CN-precovered Mo(110) (5.3 CN per nm²) with adsorbed N$_{2}$, 1.12 nm² of surface per periodic cell by r²SCAN+rVV10//rev-vdW-DF2 (remark: the same calculation in rev-vdW-DF2 missed its lab check on clean surfaces) → adsorption energy E$_{ads}$ (negative = bound) -0.90 eV, ΔE$_{ads}$ relative to the clean surface (positive = weaker adsorption) 0.89 eV
gas-phase dissociative electron attachment e⁻ + Ir(MeCp)(cod) → Ir(MeCp)⁻ + cod, cod: 1,5-cyclooctadiene by r²SCAN-D4//ωB97X-D3(BJ) (remark: not checked against measurements) → thermodynamic energy threshold E$_{thr}$ at 0 K 4.12 eV
Si(100)-(2×1), with one H on each dimer atom, surface Si atom (bonded to 2 H and 2 Si; 0.1 Å above the adsorbate-free surface's top heavy atom) beside reacted F2 (split into 2 × F (on Si)), coverage 0.85 per nm² by r²SCAN+rVV10 (remark: other products may be lower) → smallest bond length d(Si–H) 1.48 angstrom, maximum Si–H bond length 1.49 angstrom, bonded Si–Si distance 2.35 angstrom
the reaction CH3C(O)CHCCH* → CH2C(O)CHCCH* + H* on Al/Ir-terminated IrAl(110) by rev-vdW-DF2 (remark: not checked against measurements) → energy of reaction with all species adsorbed separately -0.10 eV
stepped H-covered Si(001)-(2×1) with SB steps of the nonrebonded type, reaction H* + H* → H2(g) (recombinative desorption) at two neighbouring atoms of a step's edge (Si-H and Ge-H), cell cross-section 4.73 nm² parallel to the surface by transition-state theory on r²SCAN+rVV10 (remark: this method missed its lab check on barriers; a spin crossing wasn't calculated; a state with two lone dangling bonds may have a lower, spin-polarized form) → log10 of the rate constant in s⁻¹ at 400 °C -2.2, log10 of the rate constant in s⁻¹ at 600 °C 1.6, log10 of the rate constant in s⁻¹ at 800 °C 4.0, log10 of the rate constant in s⁻¹ at 1000 °C 5.6
zinc-blende AlP [F-43m] by r2SCAN → direction-independent on-site spring constant k of aluminum 11.3 eV/Å²
AlEt3 adsorbed on β-Si3N4(0001) with 6.0 NH2 and 6.0 NH per nm², molecular adsorption, coverage 0.67 nm⁻² by r²SCAN+rVV10 → slab deformation energy 0.40 eV, E$_{def}$(adsorbate) 0.45 eV, adsorbate-slab interaction energy, excluding deformation energies -2.47 eV, dispersion component of the adsorption energy from the nonlocal correlation functional -0.47 eV
reaction TiCpCl3* + Si* → TiCpCl2* + SiCl* on Si-terminated C49-TiSi2(021) (axes a < c < b) by optB88-vdW//rev-vdW-DF2 (remark: this method puts whole depositions too far uphill; the surface itself rearranges) → energy of reaction with all species adsorbed separately -1.66 eV